Computed values

Te–Ga in 7 µm of silicon, doped to 1.5e15 cm⁻³ | VASP (PBE, one k-point) | first level above the valence edge: 0.836 eV | last level's depth under the conduction edge: 0.318 eV | log10 of the dark current: -19.6 A/cm²
O in 2.7 µm of silicon, doped to 3e14 cm⁻³ | VASP (PBE, full mesh) | first level above the valence edge: 0.900 eV | last level's depth under the conduction edge: 0.254 eV | log10 of the dark current: -19.5 A/cm²